Formula & Symmetry & Case & Theory & Remark & Result \\
\hline
CH$_3$CCH* + O* → CH$_2$CCH* + OH* on Ir(100) & - & - & harmonic transition-state theory on optB88-vdW//rev-vdW-DF2 & the same calculation in rev-vdW-DF2 missed its lab check on barriers & log10 of the forward rate constant in s⁻¹ (200 °C, per site at unit coverages) 1.9; log10 of the forward rate constant in s⁻¹ (300 °C, per site at unit coverages) 3.7; log10 of the forward rate constant in s⁻¹ (400 °C, per site at unit coverages) 5.1; log10 of the backward rate constant in s⁻¹ (300 °C, per site at unit coverages) 3.3 \\
hydroxylated ($\bar{1}$11) face of monoclinic-phase ZrO$_2$ bearing 4.5 bridging OH groups per square nanometer & - & surface Zr atom (bonded to 6 O, and to P of the adsorbate; 1.6 Å below the adsorbate-free surface's top heavy atom) beside intact adsorbed PH3, adsorbed at a surface density of 0.75 × 10¹⁴ per cm² & r²SCAN on r²SCAN+rVV10 geometries & - & Bader charge of Zr (ground state) 2.61 e; Bader charge of Zr (with the core hole, counting its charge) 2.65 e \\
SiH$_2$I$_2$(ads) → SiHI$_2$(ads) + H(ads) on Mo$_3$Si(110) (Si termination, Si precoverage 8.9 nm⁻²) & - & surface cell area 1.35 nm² & optB88-vdW//rev-vdW-DF2 & the same calculation in rev-vdW-DF2 missed its lab check on clean surfaces' barriers; DFT didn't follow the whole path; it binds differently on the clean surface & energy of the transition state less that on the clean surface, both relative to the gas 1.14 eV \\
4H-SiC & P63mc & Na on C's site, 4H polytype, hexagonal (h) C site, charge +2, 1 unpaired electron, Na relaxed off the site, like an interstitial beside a vacancy, no free-carrier scattering, averaged over directions & HSE06 (partly with r²SCAN force constants) + T-matrix and Boltzmann transport & the same calculation in r2SCAN missed its lab check on dopants that give free carriers; the defect's scattering is probably a little low; leaves out scattering by the defect's spin or reorientation; may not be converged in the phonon mesh; from a small supercell, whose images affect the defect strongly; rough, as a distortion around the defect is nearly unstable & threshold defect concentration (lowering the lattice thermal conductivity at 300 K by 10%) 2.2e+18 cm⁻³; threshold defect concentration (lowering the lattice thermal conductivity at 300 K by 50%) 3.1e+19 cm⁻³ \\
Zn6 supported on trimethylsilylated α-cristobalite SiO$_2$(101) with OSiMe3 and OH surface densities of 2.4 and 2.4 nm⁻², respectively & - & lowest total energy among the structures sampled, no cluster-surface reaction & rev-vdW-DF2 & the same calculation in r2SCAN+rVV10 missed its lab check; may include a change of the surface itself; an atom lies within the surface & energy per atom relative to the bulk metal 0.83 eV; binding energy per atom against free atoms (positive if bound) 0.27 eV; energy to split into adsorbed clusters of 4 and 2 atoms 0.37 eV; energy to split into adsorbed clusters of 3 and 3 atoms 0.47 eV \\
atomic O on the Mo/Si-terminated tetragonal MoSi2(110) surface & - & 1.9 O/nm², most stable site & rev-vdW-DF2 & - & largest displacement of a host atom 0.08 Å; strain energy of the host lattice 0.12 eV \\
cubic BN & - & B-site Ni, charge -1, spin 1, about Cs symmetry, nucleus: B with 4 N at 1.50 to 1.59 Å, 2.54 Å from the atom with the most spin, mean of 2 alike & PBEsol on HSE06 geometries & - & isotropic ¹¹B hyperfine coupling a 2.85 MHz; axial ¹¹B hyperfine coupling b (A∥ = a + 2b) 1.10 MHz; quadrupole coupling eQVzz/h of ¹¹B -0.59 MHz; net spin on the atom (in its Voronoi cell) 0.010 electrons \\
the reaction Ni(CH2CHCH2)(Cp)* → Ni(CH2CHCH)(Cp)* + H* on Ni/Si-terminated NiSi(111) precovered with 4.3 I per nm² & - & 1.16 nm² cell & harmonic transition-state theory on optB88-vdW//rev-vdW-DF2 & the same calculation in rev-vdW-DF2 missed its lab check on clean surfaces' barriers; the layer rearranges into a higher form than its reference, and a lower one may exist; any barrier to entering the layer is left out; may be too fast, as any rise to the separated fragments isn't counted & log10 of the reaction probability per collision from the gas (300 °C, if the layer doesn't block it) -4.6 \\
diffusion of the interstitial N along the (211) twin boundary in C11b WSi2 & - & - & r²SCAN & not checked against measurements & segregation energy from the same defect in bulk WSi2 (negative if bound) -2.25 eV \\
Si dangling bond (backed by three O) with added SH near the interface of SiO2 on Si0.5Ge0.5(001) strained to Si & - & within non-crystalline SiO$_2$, 3.2 Å from interface no. 2 & HSE06 & one site in one model; its depth differs with its charge & net spin moment (charge state 0) 0.00 μB \\
clean (111) face of In$_2$O$_3$ in the bixbyite structure & - & etch step *InF2 + HF(g) → *InF2-F + H (on 1 O), where F is shared with In and In (HF splitting its H-F bond; once the site has reacted with 2 HF), 1.78 nm² surface cell & transition-state theory on r²SCAN+rVV10 & not checked against measurements; a lower path may exist & log10 of the rate of crossing the barrier in s⁻¹ (from the gas at 1 Torr, per free site, 600 °C) 1.1; log10 of the rate constant of crossing the barrier in s⁻¹ (from the adsorbed state, 25 °C) -12.6; log10 of the rate constant of crossing the barrier in s⁻¹ (from the adsorbed state, 250 °C) -1.9; log10 of the rate constant of crossing the barrier in s⁻¹ (from the adsorbed state, 600 °C) 3.9 \\
(2×1) reconstruction of clean Si(001) & - & band of the antisymmetric Si-H stretch of SiH2 bonded to Cl and Ge (one mode per cell) at the reacting site after the step SiH3Cl(g) → SiH2Cl* + H* (at neighbouring atoms of two dimers in one row (bare Si and bare Ge)), cell area 2.4 nm² & r²SCAN+rVV10 & not checked against measurements; the product may have lower forms & infrared intensity (per cell, field normal to the surface) 0.3 km/mol \\
GaN & - & complex of Ga-site Fe and Ga-site Be, charge 0, spin 3, about C1 symmetry, nucleus: Ga with 4 N at 1.94 to 1.96 Å, 3.22 Å from the atom with the most spin & r²SCAN on HSE06 geometries & a state with opposed spins is lower; not HSE06's ground state; the isotropic part lacks core polarization; in a test radical the isotropic part was over 25% off the all-electron value & isotropic ⁶⁹Ga hyperfine coupling a 6.84 MHz; axial ⁶⁹Ga hyperfine coupling b (A∥ = a + 2b) 0.87 MHz \\
the aqueous cleavage of the Si-O bond of Si(OSiH3)(OH)2-OH (a cluster model of SiO2) by water & - & 3 further explicit waters, in pure water, associative path & ωB97M-V/SMD//B3LYP-D4 & this method missed its lab check & Gibbs energy of the reactant complex relative to the separated reactants (25 °C) 11.5 kJ/mol; Gibbs energy of the first transition state relative to the separated reactants (Si-O forms, 25 °C) 54.5 kJ/mol; Gibbs energy of the first intermediate relative to the separated reactants (adduct, 25 °C) 53.9 kJ/mol; Gibbs energy of the second intermediate relative to the separated reactants (adduct, 25 °C) 84.8 kJ/mol; Gibbs energy of the third intermediate relative to the separated reactants (adduct, 25 °C) 50.8 kJ/mol; Gibbs energy of the fourth transition state relative to the separated reactants (Si-O breaks, 25 °C) 55.7 kJ/mol \\
polar o-phase (Pca21) ZrO$_2$ (001) film with 6 layers of metal ions and vacuum on both sides & - & polarization along c, 1×2 surface cell, positive and negative polar surfaces bearing 2 OH⁻ and 2 H⁺ respectively, Be-doped (1 on Zr sites, with 1 O vacancy, per 53 Å² cell), dopants in the surface cation layer on the positive side & PBEsol on r²SCAN+rVV10 geometries & not checked against measurements; includes a lasting rearrangement of the host & solution energy (taking up wurtzite BeO and giving off monoclinic ZrO2) 0.858 eV per Be \\
the reaction Rh(CH2CHCH2)(CO)* → Rh(CO)* + CH2CHCH2* on Rh(100) & - & - & harmonic transition-state theory on r²SCAN+rVV10//rev-vdW-DF2 & the same calculation in rev-vdW-DF2 missed its lab check on barriers & log10 of the forward rate constant in s⁻¹ (200 °C) 10.5; log10 of the forward rate constant in s⁻¹ (300 °C) 10.9; log10 of the forward rate constant in s⁻¹ (400 °C) 11.2; log10 of the backward rate constant in s⁻¹ (300 °C, per site at unit coverages) 10.9 \\